First-principles data

| Formula | Space group | Case | Theory | Remark | Conduction-band effective mass [mₑ] | experiment |
|---|---|---|---|---|---|---|
| rhombohedral MoZrLiNaO₆ | R3 | - | DFT-PBE | - | 1.62 | - |
| orthorhombic aluminum niobate | Cmmm | - | DFT-r2SCAN | - | 0.92 | - |
| monoclinic TiHf₂S₆ | C2/m | atomically thin sheet, 1-layer slab | DFT (LDA) | - | 0.47 | - |
| orthorhombic TiSi₃O₈ | C222 | - | PW91 | - | 3.21 | - |
| orthorhombic ordered Sc₀.₅In₀.₅N | Pmmn | - | LAK | doubtful | 0.99 | - |
| triclinic ordered Sn₀.₅Si₀.₂₅Ge₀.₂₅O₂ | P1 | - | mBJ | - | 0.63 | - |
| 4H-CdI2 | P63mc | - | PBE+D3(BJ) | - | 0.44 | - |
| monoclinic ordered SnS₁.₅Se₀.₅ | Cm | atomically thin sheet, 2-layer-thick film | PBE+D3(BJ) | doubtful | 0.38 | - |
| trigonal Al₃In₃Sb₂PAs₃ | P31m | - | DFT-PBE | - | 0.06 | - |
| Sc3In2N5 | I4/mmm | - | DFT-PBEsol | doubtful: the gap is so narrow that the bands may be inverted | 0.24 | - |
| trigonal ordered Mg₀.₅Cd₀.₂₅Zn₀.₂₅S | P3m1 | - | DFT-PBE | - | 0.20 | - |
| rhombohedral molybdenum disulfide | - | - | PBE+D3(BJ) | - | 0.61 | MoS2 (P63/mmc): electron mass 0.85 m_e (approximate, electron-doped surface layer, density of order 1e13 cm-2, ARPES) |